DFT results

[MACE-MPA-0 (machine-learned potential)] CoCrCl₆, freestanding sheet, +4% uniaxial strain along a shortest lattice vector: energy relative to the unstrained structure = 3.302 meV per atom, uniaxial membrane stress (negative in compression) = 0.729 N/m
[PET-OMAD-S (machine-learned potential)] ordered Ge₁.₅Sn₁.₅N₄ (P-6, no. 174): atomic volume = 14.1 Å³/atom